Simulation summary

According to MACE-MPA-0 (machine-learned potential), Ge2 Mg4 N8 Si1 Sn1 (P1) has a Hill shear modulus of 77.30 GPa, a VRH-averaged elastic modulus E of 196.9 GPa, a maximum zone-centre phonon frequency ω_max of the modelled cell of 756.8 cm^-1 and a mixing energy relative to Mg2GeSiN4 and Mg2GeSnN4 in the Pc structure of -1.016 meV per atom. According to MACE-MPA-0 (machine-learned potential), a neutral Li interstitial in β-Sn3N4 (P63/m) (28-atom cell, N-rich) has a defect formation energy of -1.0 eV. According to DFT-PBE, neutral interstitial N (N_i) in C2 N1 Ta6 (P312) (supercell of 27 atoms) has a largest displacement of a host atom of 0.104 Å. At the DFT-PBE level, neutral H at an interstitial site (H_i) in face-centered cubic copper (supercell of 27 atoms) shows a largest displacement of a host atom of 0.040 Å. According to DFT-PBEsol, Ge3 Si1 Sn2(010) surface (Cm) (hydrogen-terminated film, 6.3 Å thick) has a distance between the slab's top and bottom atomic planes, not counting H of 4.188 Å and a closest contact distance among atoms other than hydrogen of 2.392 Å. At the DFT-PBE level, As1 P1 Ta2(010) surface (Imm2) (t_film = 6.8 Å) shows a mean nearest-neighbour (NN) spacing of 2.523 Å, a film thickness (nucleus to nucleus) of 5.669 Å and a minimum distance between any two atoms of 2.482 Å. At the DFT-PBE level, Hf1 N2 Zr1(10-10) surface (R-3m) (t_film = 4.6 Å) shows a work function of 3.4 eV. According to DFT (LDA), tellurium (Pm-3m) has a density of states N(E) averaged over approximately E_F ± 0.2 eV of 0.579 states/eV per atom and an average v_F of 15.56 10⁵ m/s.